Computed values

Calculations on monoclinic Mo7W5 (C2/m, no. 12) with r²SCAN yield a cell volume per atom of 15.8 Å3/atom.
Calculations on ScAlN2 (P4/nmm) with HSE06 yield a cell volume per atom of 9.9 Å3/atom.
Calculations on rhombohedral MgPd2Sr (R-3m, no. 166) with vdW-DF-C09 yield a cell volume per atom of 22.3 Å3/atom.
Calculations on CaTaNi6 (P4/mmm) with N12 yield a cell volume per atom of 12.7 Å3/atom.
Calculations on cubic Hf3N4V (Pm-3m, no. 221) with SevenNet-l3i5 (machine-learned potential) (remark: not the ground state) yield a cell volume per atom of 11.3 Å3/atom.
With GGA-PBEsol, we obtain for tetragonal AuPd8 (I4/mmm, no. 139) a cell volume per atom of 14.8 Å3/atom.
Calculations on orthorhombic ordered Si0.5Ge0.5O2 (C2221, no. 20) with HSE06 yield a cell volume per atom of 15.2 Å3/atom.
Calculations on cubic CoNiZnZr (F-43m, no. 216) with r²SCAN yield a cell volume per atom of 13.6 Å3/atom.
Calculations on CaBiSbO6 (P312) with MACE-MPA-0 (machine-learned potential) yield a cell volume per atom of 14.6 Å3/atom.
Calculations on orthorhombic BiLa2O4SbTe2 (Amm2, no. 38) with HSE06 yield a cell volume per atom of 20.6 Å3/atom.
With HSE06, we obtain for Ba3MoO6 (C2/m) a cell volume per atom of 16.7 Å3/atom.
With HSE06, we obtain for rhombohedral ordered GeS0.4Se0.4Te0.2 (R3m, no. 160) a cell volume per atom of 23.1 Å3/atom.